First-principles data

Compound; Space group; Case; Method; Remark; Average in-plane stress (tensile positive) [GPa]
trigonal NbTaSrBa₃O₉; P3m1; +3% isotropic strain within the (0001) plane; DFT (PBEsol); -; 4.905
YNiSb; F-43m; +1.6% biaxial strain in the (001) plane; DFT (PBEsol); doubtful; 3.496